Within DFT (r2SCAN), the (100) surface of SrAgSF (space group P4/nmm) (4.0 Å film) is found to have a surface energy of 0.69 J/m2. Within DFT-PBE, calcium replacing yttrium (CaY) (site 2 of 2) in LuO6ScY2 (space group R3) (site fraction 1/8) is found to have a lattice constant a of 5.668 Å, a lattice constant c of 14.75 Å, a mean distance from the doped site to its 6 nearest neighbours of 2.392 Å and a change in volume per atom of 0.237 %. A neutral Au interstitial in SrAu2O4 (space group I41/a) (28-atom cell) was studied in DFT (r2SCAN), where its largest shift of a host atom equals 0.754 Å. the (100) CMo2NTi2 surface (space group I-4m2) (thickness t = 6.3 Å) was studied in PET-OMat-S (machine-learned potential), where its surface energy equals 1.83 J/m2. The (110) surface of CrSi2 (space group I4/mmm) (13.1 Å film) was studied in DFT-PBE (remark: doubtful), where its density of states within about 0.2 eV of the Fermi level equals 0.580 states/eV per atom. Fe2Ni (space group P-3m1) was studied in revPBE, where its calculated band gap equals 0.00 eV. Within DFT-PBEsol, a (001)-cut slab of HfO2 (~10 Å thick, outermost O replaced by S) is found to have an electron affinity of 4.32 eV. Within DFT-PBEsol, gallium replacing silicon (GaSi) (site 3 of 3) in 6H-CSi (site fraction 1/24) is found to have a lattice constant a of 3.085 Å, a lattice constant c of 15.19 Å, a mean distance from the doped site to its 4 nearest neighbours of 1.991 Å and a change in volume per atom of 0.741 %. C4Hf7N4Zr (space group Fmm2) was studied in DFT-PBEsol, where its lattice constant a equals 6.457 Å, its lattice constant b equals 9.090 Å and its lattice constant c equals 12.92 Å. the (11-20) Ge3Pb surface (space group P3m1) (thickness t = 10.5 Å) was studied in DFT-PBEsol, where its mean distance to the nearest neighbour equals 2.574 Å, its distance between the film's outermost nuclei equals 9.525 Å and its shortest distance between two atoms equals 2.419 Å. Within r²SCAN+D3(BJ), Ga3InSSe3 (space group P3m1) is found to have a calculated widest gap near the Fermi level of 1.158 eV and a calculated gap between filled and empty levels of 1.158 eV. the (001) rock-salt BiSc surface (space group Fm-3m) (thickness t = 14.9 Å) was studied in DFT-PBEsol, where its work function equals 4.22 eV. Within RPBE, a neutral O interstitial in Cs4I3Br (space group Im-3m) (32-atom cell, from the pure elements) (remark: doubtful: it includes the strain energy of another functional's geometry) is found to have a formation energy of 0.61 eV. Within DFT (LDA), the (111) L12 AuCu3 surface (thickness t = 8.6 Å) is found to have a density of states within about 0.2 eV of the Fermi level of 0.299 states/eV per atom. Within DFT (LDA), the (10-10) anti-CdI2-type OTi2 surface (space group P-3m1) (thickness t = 7.7 Å) is found to have a calculated band gap of 0.00 eV. Within SevenNet-l3i5 (machine-learned potential), the neutral oxygen vacancy (VO) in alpha-OSn (space group P4/nmm) (O-rich chemical potentials, 32 atoms per supercell, biaxial ε∥ = -0.75% in (001)) (remark: doubtful: it includes the strain energy of another functional's geometry) is found to have a formation energy of 3.54 eV. the (010) orthorhombic MgN2Si surface (space group Pna2_1) (thickness t = 6.5 Å) was studied in HSE06@PBE, where its electron affinity equals 2.43 eV. Cl5IMg3 (space group P31m) was studied in rev-vdW-DF2, where its mean electron effective mass equals 0.35 m_e. Within r²SCAN+D3(BJ), O4SiSn (space group P2) (remark: doubtful: it includes the strain energy of another functional's geometry) is found to have a formation energy of -2.27 eV/atom. Within PET-OMat-S+D3(BJ) (machine-learned potential), Ga5Sb4As (space group I-4) is found to have a volume of 27.5 Å³/atom. CuNa3O2 (space group C2/c) was studied in DFT-PBEsol, where its lattice constant a equals 7.930 Å, its lattice constant b equals 10.44 Å and its lattice constant c equals 5.276 Å. the (100) CoFeNi surface (space group I4mm) (thickness t = 4.9 Å) was studied in DFT-PBEsol, where its net magnetic moment equals 1.68 μB/atom. Within DFT-PBEsol, GeSiTi2 (space group C2/m) is found to have a shortest distance between two atoms of 2.572 Å. Within MACE-MPA-0 (machine-learned potential), neutral antisite aluminum on the hafnium sublattice (AlHf) (next to 1 C and 1 N) in Al2CHf6N (space group C2/m) (supercell size: 30 atoms, reference: pure elements) is found to have a formation energy of 1.51 eV.